formula & symmetry & theory & remark & magnetic moment per atom [μB per atom] \\
\hline
LaTa$_{3}$N$_{6}$ & P2$_{1}$/m & DFT-r2SCAN & - & 0.00 \\
Ba8Hf3Nb4O24 & Pm-3m & DFT-HSE06 & - & 0.00 \\
Li$_{3}$Ca$_{2}$PN$_{4}$ & C2/m & HSEsol & - & 0.00 \\
Ca$_{5}$La$_{2}$O$_{8}$ & Immm & DFT-r2SCAN & - & 0.00 \\
Mg4Ni3O8 & Cmmm & DFT-HSE06 & - & 0.00 \\
AgScTe$_{2}$ & Fd$\bar{3}$m & DFT-r2SCAN & - & 0.00 \\
CaIrB & P4$_{2}$/mmc & DFT-PBEsol & - & 0.00 \\
CoTe3 & P21/c & r2SCAN+rVV10 & - & 0.00 \\
Zn2AlO2(BO3) & Pbam & DFT-r2SCAN & - & 0.00 \\
ordered Mg$_{0.5}$Zn$_{2.5}$Ni$_{2}$Ge & Imma & r2SCAN+rVV10 & - & 0.00 \\
MnNb$_{35}$N$_{18}$ & P1 & DFT-r2SCAN & - & 0.00 \\
LiGaO$_{2}$ & I4$_{1}$/amd & DFT-HSE06 & - & 0.00 \\
RbCa$_{2}$La$_{2}$BiFe$_{2}$TiO$_{12}$ & P$\bar{1}$ & DFT-r2SCAN & the magnetic order is undecided & 0.24 \\
Ba$_{2}$CBi & I$\bar{4}$2d & r2SCAN+rVV10 & - & 0.00 \\
Nb$_{7}$SeS$_{2}$ & C2/m & DFT-r2SCAN & - & 0.00 \\
Ca$_{7}$Al & P4/mmm & DFT-r2SCAN & - & 0.00 \\
SrTi$_{16}$V$_{7}$O$_{40}$ & P$\bar{1}$ & r2SCAN+U & the magnetic order is undecided & 0.05 \\
Ni6IrAl6Si2 & R-3m & DFT-r2SCAN & - & 0.00 \\
ordered Hg$_{0.8}$Cd$_{0.2}$Te$_{0.2}$S$_{0.8}$ & I$\bar{4}$ & r2SCAN+rVV10 & - & 0.00 \\
Sb2O5 & C2/c & DFT-HSE06 & - & 0.00 \\
VMn$_{8}$Si$_{2}$B$_{9}$ & Cmcm & DFT-r2SCAN & the magnetic order is undecided & 0.00 \\
Ca$_{4}$Sn$_{3}$(AsS$_{6}$O$_{24}$)(AsO$_{4}$)(SO$_{4}$)$_{5}$ & P1 & r2SCANh & - & 0.00 \\
ZrGe & Cmcm & DFT-r2SCAN & - & 0.00 \\
K$_{2}$Rh$_{3}$Te$_{6}$ & C2/m & r2SCAN+rVV10 & - & 0.00 \\